{"compound": "α-BIBO", "method": "r2SCANh", "ΔH_f [eV per atom]": -2.31}
{"compound": "cubic Ti4Fe3Cu", "space_group": "No. 229", "method": "r2SCAN", "ΔH_f [eV per atom]": -0.17}